At the r2SCAN meta-GGA level, SrMgCd2O4 in Pmn21 shows an electronic permittivity of 3.84, a lowest optical vibration at Γ of 61 cm⁻¹, a highest vibration at Γ, with the longitudinal shift of 598 cm⁻¹ and a mean frequency of the polar vibrations of 298 cm⁻¹.